According to hybrid DFT (HSE06), the point defect Ge$_{As}$ (site 1 of 2) in AgBa$_{8}$As$_{5}$ (I$\bar{4}$) (x_Ge = 10%) has a net spin magnetisation per cell of 1 μ_B.
According to r2SCAN+D3(BJ), Br substituting for S (site 3 of 4) in HfZrS2Se2 (P3m1) (1 in 12) (remark: doubtful: the moment doesn't fit the electron count, so bands are partly filled on this k-mesh) has a net spin magnetisation per cell of 0.616 μ_B and a highest spin magnetic moment among all atomic sites of 0.108 μ_B.
At the DFT (LDA) level, the point defect F$_{i}^{0}$ in BiSc$_{2}$LaO$_{6}$ (Pmm2) (supercell size: 30 atoms) shows a net spin magnetisation per cell of 0.951 μ_B and a highest spin magnetic moment among all atomic sites of 0.158 μ_B.
At the DFT-PBEsol level, the point defect W$_{V}$ in VCaNaO$_{4}$ (Cmcm) (sublattice concentration 1/4) shows a net spin magnetisation per cell of 0.999 μ_B and a highest spin magnetic moment among all atomic sites of 0.216 μ_B.
At the DFT-PBEsol level, the point defect Vac$_{Ni}^{0}$ in VNi$_{2}$PO$_{7}$ (Cm) (supercell size: 33 atoms) shows a net spin magnetisation per cell of 8 μ_B and a highest spin magnetic moment among all atomic sites of 1.540 μ_B.
At the DFT (LDA) level, the point defect Hg$_{Ga}$ in Ga$_{2}$Se$_{2}$Te (I4$_{1}$md) (sublattice concentration 1/16) (remark: doubtful) shows a net spin magnetisation per cell of 0.440 μ_B and a highest spin magnetic moment among all atomic sites of 0.066 μ_B.
At the DFT (r2SCAN) level, the point defect Si$_{P}$ in PNO (P3$_{2}$) (sublattice concentration 1/18) shows a net spin magnetisation per cell of 1 μ_B and a highest spin magnetic moment among all atomic sites of 0.335 μ_B.
At the DFT (r2SCAN) level, the point defect K$_{Sr}$ (site 3 of 3) in Fe$_{4}$CaSr$_{3}$O$_{12}$ (Amm2) (sublattice concentration 1/6) (remark: doubtful) shows a net spin magnetisation per cell of 30.06 μ_B.
According to DFT-PBEsol, the point defect Re$_{Zn}$ in zinc-blende ZnTe (sublattice concentration 1/16) has a net spin magnetisation per cell of 1 μ_B and a highest spin magnetic moment among all atomic sites of 0.468 μ_B.
At the DFT (r2SCAN) level, the point defect V$_{Ga}^{0}$ in AlGa$_{2}$InSb$_{4}$ (P$\bar{4}$m2) (supercell size: 32 atoms) (remark: doubtful) shows a net spin magnetisation per cell of 0.196 μ_B and a highest spin magnetic moment among all atomic sites of 0.020 μ_B.
At the DFT (r2SCAN) level, the point defect Li$_{Cu}$ (site 2 of 2) in copper(II) orthovanadate (P2$_{1}$/c) (sublattice concentration 1/6) (remark: not the ground state) shows a net spin magnetisation per cell of 4 μ_B and a highest spin magnetic moment among all atomic sites of 0.649 μ_B.
According to MGGAC, the point defect Bi$_{Sn}$ in SnMg$_{2}$SiP$_{4}$ (I$\bar{4}$) (sublattice concentration 1/8) has a net spin magnetisation per cell of 0.996 μ_B and a highest spin magnetic moment among all atomic sites of 0.105 μ_B.
At the DFT (r2SCAN) level, the point defect Cu$_{Si}$ in pyrite-type SiN$_{2}$ (sublattice concentration 1/8) shows a net spin magnetisation per cell of 1 μ_B and a highest spin magnetic moment among all atomic sites of 0.448 μ_B.
According to vdW-DF, the point defect Cr$_{Ge}$ in Y$_{5}$Ge$_{3}$ (P6$_{3}$/mcm) (sublattice concentration 1/12) (remark: doubtful) has a net spin magnetisation per cell of 2.92 μ_B.
According to DFT-PBEsol, the point defect V$_{Sc}^{0}$ (site 2 of 5) in AlSc$_{7}$N$_{8}$ (P2/m) (supercell size: 32 atoms) (remark: doubtful) has a net spin magnetisation per cell of 0.226 μ_B and a highest spin magnetic moment among all atomic sites of 0.035 μ_B.
At the DFT-PBEsol level, the point defect V$_{Tl}^{0}$ in AlTlLi$_{2}$Se$_{4}$ (I$\bar{4}$) (supercell size: 40 atoms) shows a net spin magnetisation per cell of 1 μ_B and a highest spin magnetic moment among all atomic sites of 0.254 μ_B.
At the PBEsol+U level, the point defect V$_{H}^{0}$ (site 1 of 2) in H$_{3}$CuZnO$_{3}$Cl (P2$_{1}$/m) (supercell size: 36 atoms) shows a net spin magnetisation per cell of 3 μ_B and a highest spin magnetic moment among all atomic sites of 0.677 μ_B.
According to DFT (r2SCAN), the point defect V$_{B}^{0}$ in bandylite (H$_{4}$CuBO$_{4}$Cl) (supercell size: 44 atoms) has a net spin magnetisation per cell of 3 μ_B and a highest spin magnetic moment among all atomic sites of 0.766 μ_B.
At the DFT (r2SCAN) level, the point defect Mo$_{Ta}$ in double perovskite barium lutetium tantalate (sublattice concentration 1/4) shows a net spin magnetisation per cell of 1 μ_B and a highest spin magnetic moment among all atomic sites of 0.608 μ_B.
According to DFT (r2SCAN), the point defect Li$_{i}^{0}$ in FeCrTl$_{2}$F$_{6}$ (I4/mmm) (supercell size: 30 atoms) (remark: doubtful: the moment doesn't fit the electron count, so bands are partly filled on this k-mesh) has a net spin magnetisation per cell of 23.35 μ_B and a highest spin magnetic moment among all atomic sites of 3.773 μ_B.
According to DFT-PBEsol, the point defect Se$_{Cl}$ (site 1 of 3) in MnCaCsCl$_{6}$ (C2) (sublattice concentration 1/18) has a net spin magnetisation per cell of 11 μ_B and a highest spin magnetic moment among all atomic sites of 3.649 μ_B.
According to MVS, the point defect Nb$_{V}$ in VMgO$_{3}$ (Cmcm) (sublattice concentration 1/8) has a net spin magnetisation per cell of 8.014 μ_B and a highest spin magnetic moment among all atomic sites of 1.079 μ_B.
According to GAM, the point defect Ag$_{Si}$ in B20 cobalt monosilicide (P2$_{1}$3) (sublattice concentration 1/16) (remark: doubtful: the moment doesn't fit the electron count, so bands are partly filled on this k-mesh) has a net spin magnetisation per cell of 2.262 μ_B and a highest spin magnetic moment among all atomic sites of 0.306 μ_B.
According to DFT (LDA), the point defect Hg$_{Ag}$ in AgH$_{3}$NBr (P2$_{1}$/m) (sublattice concentration 1/8) has a net spin magnetisation per cell of 0.927 μ_B and a highest spin magnetic moment among all atomic sites of 0.314 μ_B.
According to DFT-PBEsol, the point defect Al$_{Ge}$ in NiLa$_{2}$GeO$_{6}$ (C2/m) (sublattice concentration 1/4) (remark: not the ground state) has a net spin magnetisation per cell of 7 μ_B and a highest spin magnetic moment among all atomic sites of 1.404 μ_B.
At the DFT (r2SCAN) level, the point defect V$_{Tl}^{0}$ in Tl$_{2}$CaO$_{4}$ (Cmcm) (supercell size: 42 atoms) (remark: doubtful) shows a net spin magnetisation per cell of 2.999 μ_B and a highest spin magnetic moment among all atomic sites of 0.781 μ_B.
At the DFT-PBEsol level, V substituting for Ta (13-fold site) in a sheet of Ta2S (12.5% V) (remark: doubtful) shows a net spin magnetisation per cell of 0.313 μ_B and a highest spin magnetic moment among all atomic sites of 0.199 μ_B.
At the DFT-PBEsol level, the point defect P$_{O}$ (site 2 of 2) in BeH$_{2}$O$_{2}$ (P2$_{1}$2$_{1}$2$_{1}$) (sublattice concentration 1/16) shows a net spin magnetisation per cell of 1 μ_B.
At the hybrid DFT (HSE06) level, W substituting for Y in YVO4 (I41/amd) (1 in 6) (remark: doubtful) shows a net spin magnetisation per cell of 1.996 μ_B and a highest spin magnetic moment among all atomic sites of 0.908 μ_B.
At the HISS level, Br substituting for S in FeRh2S4 (I41/amd) (1 in 16) shows a net spin magnetisation per cell of 15 μ_B and a highest spin magnetic moment among all atomic sites of 3.188 μ_B.
At the DFT-PBEsol level, the point defect V$_{O}^{0}$ (site 3 of 3) in Ta$_{2}$SrK$_{2}$O$_{7}$ (I4/mmm) (supercell size: 24 atoms) (remark: doubtful) shows a net spin magnetisation per cell of 0.248 μ_B and a highest spin magnetic moment among all atomic sites of 0.031 μ_B.
According to DFT-PBEsol, the point defect H$_{i}^{0}$ in Rb$_{2}$P$_{3}$ (Fmmm) (supercell size: 30 atoms) has a net spin magnetisation per cell of 1 μ_B and a highest spin magnetic moment among all atomic sites of 0.110 μ_B.